First-principles data

With r²SCAN+rVV10, we obtain for cubic NaAgTe in No. 216 (nonmagnetic calculation) a calculated density of 5.72 g/cm^3 and a cohesion energy of 2.85 eV per atom.
As measured, PtAl2 (Fm-3m) has a density of 7.963 g/cm³ (X-ray). Calculations on fluorite-type PtAl2 in Fm-3m with r²SCANh yield a calculated density of 8.08 g/cm^3 and an energy above the convex hull of competing phases of -10 meV/atom.
With DFT-r2SCAN, we obtain for TiCr3Al2C2 in P3m1 a calculated density of 4.93 g/cm^3, an energy above the convex hull of competing phases of 98 meV/atom, a cohesion energy of 4.98 eV per atom and a DOS at the Fermi level of 0.37 per eV per atom.
With DFT-r2SCAN, we obtain for hexagonal SrCuP in No. 194 a calculated density of 4.88 g/cm^3, an energy above the convex hull of competing phases of -127 meV/atom and a cohesion energy of 3.99 eV per atom.
With DFT-r2SCAN, we obtain for tetragonal Y5BeS4 in No. 87 a calculated density of 4.50 g/cm^3, an energy above the convex hull of competing phases of 7 meV/atom, a cohesion energy of 5.47 eV per atom and a DOS at the Fermi level of 0.30 per eV per atom.
Calculations on orthorhombic FeNiP in No. 62 with DFT-r2SCAN yield a calculated density of 7.25 g/cm^3, an energy above the convex hull of competing phases of -11 meV/atom, a cohesion energy of 4.67 eV per atom and a DOS at the Fermi level of 0.25 per eV per atom.
Calculations on tetragonal Zr8Ge7OsO32 in No. 82 with DFT-r2SCAN yield a calculated density of 6.36 g/cm^3 and a cohesion energy of 6.28 eV per atom.
With DFT-r2SCAN, we obtain for triclinic Ag16Ta15MoO48 in No. 1 a calculated density of 9.10 g/cm^3, an energy above the convex hull of competing phases of 21 meV/atom, a cohesion energy of 6.02 eV per atom and a DOS at the Fermi level of 0.00 per eV per atom.